Calculations on the aqueous conversion of [CeF(OH)(H2O)6]²⁺ (square antiprismatic, singlet) to [CeF(OH)(H2O)5]²⁺ (capped trigonal prismatic, singlet) (balanced by liquid water) with LC-ωPBE-D3(BJ)/SMD//B3LYP-D4 with no outer waters (remark: not checked against measurements) yield a standard free energy change ΔG° at 25 °C of -6.0 kJ/mol.
Calculations on the aqueous conversion of [Bi(NH3)(OH)(H2O)5]²⁺ (distorted pentagonal bipyramidal, singlet) to [Bi(NH3)(OH)(H2O)3]²⁺ (square pyramidal, singlet) (balanced by liquid water) with LC-ωPBE-D3(BJ)/SMD//B3LYP-D4 with no outer waters (remark: not checked against measurements) yield a standard free energy change ΔG° at 25 °C of -16.4 kJ/mol.